DFT results

compound; space group; case; theory; result
orthorhombic Mn3Ni5; Cmmm; -2% uniaxial strain along [010]; DFT (r2SCAN); "density of states within about 0.2 eV of the Fermi level 0.454 states/eV per atom; spin polarisation near the Fermi level -27.19 %; largest spin moment on one atom 3.624 μB"
In2CN2O2; P63/mmc; -; MACE-MPA-0 (machine-learned potential); "elastic constant C11 140.1 GPa; elastic constant C12 143.5 GPa; elastic constant C13 114.3 GPa; elastic constant C33 205.1 GPa; elastic constant C44 16.53 GPa"